Computed values

Calculations on GaSb (space group F-43m) (in uniaxial strain normal to (110), lateral lattice held) with r2SCAN yield a stiffness of the softest long-wavelength acoustic mode at a tensile strain of 21% of 7.7 GPa.
With r2SCAN, we obtain for Ru (space group Fm-3m, no. 225) ([111] tensile test under a steady hydrostatic tensile preload of 2 GPa, otherwise free to deform, stress and strain zeroed after preloading) (remark: past the first instability in r2SCAN) a stiffness of the softest long-wavelength acoustic mode at a tensile strain of 5% of 94.8 GPa, a stiffness of the softest long-wavelength acoustic mode at a tensile strain of 10% of 59.5 GPa and a stiffness of the softest long-wavelength acoustic mode at a tensile strain of 15% of 45.2 GPa.